{"compound": "DyPt2Si2", "space_group": "P4/nmm, No. 129", "method": "r²SCAN", "interband ε2 (3 eV)": 10, "interband ε2 (5 eV)": 8.9}
{"compound": "Ca2Cu3Ga4Al", "space_group": "P-4m2, No. 115", "method": "r²SCAN", "interband ε2 (3 eV)": 8.9, "interband ε2 (5 eV)": 5.8}
{"compound": "monoclinic NbTe2", "method": "r2SCAN+rVV10", "interband ε2 (0.5 eV)": 34, "interband ε2 (0.75 eV)": 25, "interband ε2 (1 eV)": 19, "interband ε2 (1.25 eV)": 14, "interband ε2 (1.5 eV)": 14, "interband ε2 (2 eV)": 12}
{"compound": "Sr3PdGa3Ge2", "space_group": "P-62m, No. 189", "method": "r²SCAN", "interband ε2 (0.5 eV)": 19, "interband ε2 (0.75 eV)": 14, "interband ε2 (1 eV)": 23, "interband ε2 (1.25 eV)": 34, "interband ε2 (1.5 eV)": 32, "interband ε2 (2 eV)": 24}
{"compound": "Pt4CuZn5", "space_group": "P4/mmm", "method": "r²SCAN", "interband ε2 (3 eV)": 8.7, "interband ε2 (5 eV)": 7.2}
{"compound": "RhIr2Pd", "space_group": "R-3m", "method": "r²SCAN", "interband ε2 (0.5 eV)": 266, "interband ε2 (0.75 eV)": 129, "interband ε2 (1 eV)": 75, "interband ε2 (1.25 eV)": 48, "interband ε2 (1.5 eV)": 39, "interband ε2 (2 eV)": 28}
{"compound": "SrCuP2", "space_group": "Cmcm, No. 63", "method": "r²SCAN", "interband ε2 (0.5 eV)": 27, "interband ε2 (0.75 eV)": 16, "interband ε2 (1 eV)": 10, "interband ε2 (1.25 eV)": 5.1, "interband ε2 (1.5 eV)": 5.2, "interband ε2 (2 eV)": 5.2}
{"compound": "Pt9InSb2", "space_group": "P4/mmm, No. 123", "method": "r²SCAN", "interband ε2 (0.5 eV)": 19, "interband ε2 (0.75 eV)": 22, "interband ε2 (1 eV)": 20, "interband ε2 (1.25 eV)": 14, "interband ε2 (1.5 eV)": 19, "interband ε2 (2 eV)": 40}
{"compound": "YSc2ZrS4", "space_group": "P2/m, No. 10", "method": "r²SCAN", "interband ε2 (0.5 eV)": 89, "interband ε2 (0.75 eV)": 22, "interband ε2 (1 eV)": 9.9, "interband ε2 (1.25 eV)": 5.9, "interband ε2 (1.5 eV)": 3.9, "interband ε2 (2 eV)": 2.6}
{"compound": "CaCu3Ga2", "space_group": "Cmcm", "method": "r²SCAN", "interband ε2 (0.5 eV)": 72, "interband ε2 (0.75 eV)": 41, "interband ε2 (1 eV)": 37, "interband ε2 (1.25 eV)": 32, "interband ε2 (1.5 eV)": 29, "interband ε2 (2 eV)": 18}
{"compound": "Sr2CuAu6Sn", "space_group": "C2/m, No. 12", "method": "r²SCAN", "interband ε2 (0.5 eV)": 65, "interband ε2 (0.75 eV)": 47, "interband ε2 (1 eV)": 39, "interband ε2 (1.25 eV)": 29, "interband ε2 (1.5 eV)": 22, "interband ε2 (2 eV)": 13}
{"compound": "Mg2RhAg2", "space_group": "Cmmm, No. 65", "method": "r²SCAN", "interband ε2 (3 eV)": 8.1, "interband ε2 (5 eV)": 3.7}
{"compound": "LuPt2Si", "space_group": "Pnma, No. 62", "method": "r²SCAN", "interband ε2 (3 eV)": 14, "interband ε2 (5 eV)": 8.1}
{"compound": "BaCuP2", "space_group": "Cmcm, No. 63", "method": "r²SCAN", "interband ε2 (3 eV)": 9.0, "interband ε2 (5 eV)": 8.5}
{"compound": "cubic LuCu5", "method": "r²SCAN", "interband ε2 (3 eV)": 8.3, "interband ε2 (5 eV)": 7.2}
{"compound": "Sc2CO", "space_group": "C2/c, No. 15", "method": "r²SCAN", "interband ε2 (3 eV)": 5.9, "interband ε2 (5 eV)": 7.7}